Simulation summary

Task: estimate the HSE06 ΔSCF on r2SCAN+rVV10 geometries result for an N atom (in C4H13HfN2O; bonded to 2 C and Hf) of the adsorbed product of the step O-Hf(NMe2)3* + H2O → O-Hf(NMe2)2(OH)* + HNMe2 (earlier: Hf(NMe2)4 binds at O-H and loses NMe2 as HNMe2) on amorphous HfO2 bearing 6.7 OH groups per square nanometer (coverage 0.84 × 10¹⁴ cm⁻²) (remark: not checked against measurements; one small patch, and a learned potential made the glass; the product may have lower forms).
Answer: core-level N 1s binding-energy shift (relative to N bonded to 2 C and Hf in gaseous Hf(NMe2)4) -0.55 eV

Task: estimate the PBEsol ΔSCF on r2SCAN+rVV10 geometries result for an N atom (in C10H24N3W; bonded to C and W) of reacted W(NtBu)2(NMe2)2 (split into C10H24N3W (on Al and N) and C2H6N (on Al)) on bare AlN(10-10) (coverage 0.59 per nm²) (remark: not checked against measurements; other products may be lower).
Answer: core-level N 1s binding-energy shift (relative to N bonded to C and W in gaseous W(NtBu)2(NMe2)2) 0.91 eV